* Al2SiS (space group I-42d): DD-RSH-CAM computed DD-RSH-CAM direct–fundamental gap difference Eg,dir − Eg 0.39 eV
* (1 0 1) P4O7Se surface (space group P-1): r2SCAN+rVV10 E_surf 0.14 J/m2